Simulation summary

| compound | system | functional | remark | result |
|---|---|---|---|---|
| low-density amorphous structure of InGaZnO4 at 5.24 grams per cubic centimetre | Zn atom (bonded to 4 O at 1.91 to 2.08 Å), non-defective cell, melt-quench realization 1 | r²SCAN with semicore states | such values missed their lab check; a learned potential made the glass | quadrupole coupling C_Q of ⁶⁷Zn 25.4 MHz |
| OH-terminated α-cristobalite SiO2(101), 4.9 single SiOH/nm² | reaction O-Ru(EtCp)* + O3 → O-Ru(EtCpO3)* (oxidant's insertion; following O-H* + Ru(EtCp)(dmpd) → O-Ru(EtCp)* + Hdmpd; the grafted Ru is bonded to one O and one OH of the surface; dmpd = 2,4-dimethylpentadienyl), 1.63 nm² simulation cell | RPBE//r²SCAN+rVV10 | not checked against measurements; a spin crossing wasn't calculated; its electronic state is in doubt; one determinant describes ozone poorly; the surface has already gained unpaired spins | activation barrier (from the adsorbed state) 0.93 eV; overall barrier (largest rise from any state to a later one) 0.98 eV |